Calculated properties

crystal	symmetry	system	functional	IP [eV]
orthorhombic KIO₂F₂(100) surface	Pca2₁	8.3 Å thick film	r²SCAN	6.82
orthorhombic Ga₅PAs₃Sb(010) surface	Imm2	8.1 Å thick film	SCAN+rVV10	4.84